DFT results

DFT-HSE06 predicts that the (11-20) surface of ZnAlAsS (space group R3m) (3.9 Å film) has a surface energy of 0.49 J/m2.
DFT-r2SCAN predicts that a (100) slab of Cu2AuMg (space group I4/mmm) (5.8 Å slab) has a surface energy of 1.29 J/m2.
PET-MAD-S 1.6 (machine-learned potential) gives a (0001) slab of manganese metal (space group P6_3/mmc) (9.9 Å slab) a surface energy of 3.11 J/m2.
DFT-r2SCAN gives a (100) slab of In2Pd3As (space group Cmc2_1) (5.8 Å slab) (remark: doubtful: it includes the strain energy of another functional's geometry) a surface energy of 1.00 J/m2.